First-principles data

When AgInS2Se2Sn [Imma, No. 74] is calculated with r2SCAN+rVV10, the rigidity modulus is 21 GPa and the Young's modulus of elasticity is 58 GPa.

When Co5Ge [Cmme, No. 67] is calculated with r2SCAN meta-GGA, the rigidity modulus is 86 GPa and the Young's modulus of elasticity is 223 GPa.

We ran r2SCAN meta-GGA on Ni3Sn8 [P4/mmm] and found that its rigidity modulus is 34 GPa and its Young's modulus of elasticity is 90 GPa.

We ran r2SCAN meta-GGA on As3InO6 [P-1, No. 2] and found that its rigidity modulus is 9 GPa and its Young's modulus of elasticity is 22 GPa.

We ran r2SCAN meta-GGA on Ag2CrFeSe4 [R3m, No. 160] and found that its rigidity modulus is 21 GPa and its Young's modulus of elasticity is 57 GPa.

When Cu2HgIn2S5 [Cm, No. 8] is calculated with r2SCAN meta-GGA, the rigidity modulus is 24 GPa and the Young's modulus of elasticity is 64 GPa.

When MgPt2Sr2 [Immm, No. 71] is calculated with r2SCAN meta-GGA, the rigidity modulus is 30 GPa and the Young's modulus of elasticity is 78 GPa.

We ran r2SCAN meta-GGA on Mo4Si3W [I4/mcm, No. 140] and found that its rigidity modulus is 133 GPa and its Young's modulus of elasticity is 342 GPa.

We ran r2SCAN meta-GGA on Ga2Pd5Sc [I4/mmm, No. 139] and found that its rigidity modulus is 65 GPa and its Young's modulus of elasticity is 171 GPa.

We ran r2SCAN meta-GGA on Ga2KMo6N9 [P-6, No. 174] and found that its rigidity modulus is 108 GPa and its Young's modulus of elasticity is 267 GPa.

When Ba2Ga6Sb2Sn9 [F-43m, No. 216] is calculated with r2SCAN+rVV10, the rigidity modulus is 29 GPa and the Young's modulus of elasticity is 71 GPa.

Experiment gives FeAl (ordered bcc, Pm-3m) a Young's modulus of 263 GPa. We ran r2SCAN meta-GGA on FeAl [P4/mmm] and found that its rigidity modulus is 58 GPa and its Young's modulus of elasticity is 148 GPa.